Simulation summary

According to DFT-r2SCAN, vacancy-compensated antipolar Pbca-Hf0.5Zr0.5O2 (6.25 cation% Al, 3.12 cation% Si, 1.56% of O sites vacant) (stress-free, Zr15Hf14Al2SiO63 SQS supercell, one configuration) (remark: not checked against measurements) has a min(apc, bpc, cpc) of 5.023 Å, a median of the three pseudocubic lattice parameters of 5.063 Å and a maximum pseudocubic lattice parameter of 5.193 Å. At the r2SCAN+rVV10 level, tetragonal (P42/nmc) HfO2 (clamped to the polar phase's (011) plane at +3% biaxial strain, in its own lowest orientation) (remark: not checked against measurements; the tetragonal cell is distorted, and is tetragonal only on average) shows a min(apc, bpc, cpc) of 5.035 Å, a median of the three pseudocubic lattice parameters of 5.035 Å and a maximum pseudocubic lattice parameter of 5.388 Å. According to DFT (LDA), Gd-doped, O-deficient tetragonal Hf0.5Zr0.5O2 (P42/nmc) with Gd on 6.25% of cation sites and compensating vacancies on 1.56% of O sites (coherent with the (111) plane of the polar phase at -1% biaxial strain, in its own most stable orientation, one SQS supercell (Hf15Zr15Gd2O63)) (remark: not checked against measurements) has a min(apc, bpc, cpc) of 5.032 Å, a median of the three pseudocubic lattice parameters of 5.053 Å and a maximum pseudocubic lattice parameter of 5.091 Å. At the DFT-r2SCAN level, tetragonal P42/nmc HfO2 with Ti substituting 6.25% of the cations (coherent with the (111) plane of the polar phase at +2% biaxial strain, in its own most stable orientation, one SQS supercell (Hf30Ti2O64)) (remark: not checked against measurements; the tetragonal cell is distorted, and is tetragonal only on average) shows a min(apc, bpc, cpc) of 5.073 Å, a median of the three pseudocubic lattice parameters of 5.080 Å and a maximum pseudocubic lattice parameter of 5.216 Å. According to r2SCAN+rVV10, polar orthorhombic (Pca21) ZrO2 with Ge on 6.25% of the cation sites (clamped to the polar phase's (001) plane at 0% biaxial strain, in its own lowest orientation, one quasi-random Zr30Ge2O64 cell) (remark: not checked against measurements) has a min(apc, bpc, cpc) of 5.042 Å, a median of the three pseudocubic lattice parameters of 5.069 Å and a maximum pseudocubic lattice parameter of 5.296 Å. According to r2SCAN+rVV10, the antipolar Pbca polymorph of Hf0.5Zr0.5O2 containing 3.12% aluminum in its cation sublattice and 1.56% fluorine in its anion sublattice (stress-free, Zr16Hf15AlO63F SQS supercell, one configuration) (remark: not checked against measurements) has a min(apc, bpc, cpc) of 5.005 Å, a median of the three pseudocubic lattice parameters of 5.060 Å and a maximum pseudocubic lattice parameter of 5.231 Å. According to r2SCAN+rVV10, (Gd, Ta):Hf0.5Zr0.5O2, antipolar orthorhombic Pbca, Gd/(all cations) = 6.25%, Ta/(all cations) = 6.25% (stress-free, Hf14Zr14Gd2Ta2O64 SQS supercell, one configuration) (remark: not checked against measurements) has a min(apc, bpc, cpc) of 5.028 Å, a median of the three pseudocubic lattice parameters of 5.081 Å and a maximum pseudocubic lattice parameter of 5.247 Å. At the r2SCAN+rVV10 level, tetragonal P42/nmc ZrO2 with Ce substituting 37.5% of the cations (stress-free, Zr20Ce12O64 SQS supercell, one configuration) shows a min(apc, bpc, cpc) of 5.213 Å, a median of the three pseudocubic lattice parameters of 5.219 Å and a maximum pseudocubic lattice parameter of 5.291 Å. According to DFT-PBEsol, ZrO2 in the monoclinic P21/c structure with 1.56% O-site vacancies, uncompensated (constrained to polar-phase (001) (ε_biaxial = -2%), own most stable orientation, Zr32O63 per cell) (remark: not checked against measurements) has a min(apc, bpc, cpc) of 4.950 Å, a median of the three pseudocubic lattice parameters of 5.150 Å and a maximum pseudocubic lattice parameter of 5.359 Å. According to DFT-PBEsol, tetragonal P42/nmc ZrO2 with Ce substituting 6.25% of the cations (coherent with the (111) plane of the polar phase at -3% biaxial strain, in its own most stable orientation, one SQS supercell (Zr30Ce2O64)) (remark: not checked against measurements; the tetragonal cell is distorted, and is tetragonal only on average) has a min(apc, bpc, cpc) of 5.135 Å, a median of the three pseudocubic lattice parameters of 5.151 Å and a maximum pseudocubic lattice parameter of 5.309 Å. At the DFT (LDA) level, monoclinic (P21/c) Hf0.5Zr0.5O2 with Ca on 6.25% of the cation sites and Nb on 12.5% of the cation sites (stress-free, one quasi-random Hf13Zr13Nb4Ca2O64 cell) (remark: not checked against measurements) shows a min(apc, bpc, cpc) of 5.064 Å, a median of the three pseudocubic lattice parameters of 5.159 Å and a maximum pseudocubic lattice parameter of 5.217 Å. At the DFT (LDA) level, monoclinic (P21/c) ZrO2 with Sc on 6.25% of the cation sites, compensating vacancies on 1.56% of the O sites and uncompensated vacancies on 3.12% of the O sites (stress-free, one quasi-random Zr30Sc2O61 cell) (remark: not checked against measurements) shows a min(apc, bpc, cpc) of 5.091 Å, a median of the three pseudocubic lattice parameters of 5.156 Å and a maximum pseudocubic lattice parameter of 5.240 Å.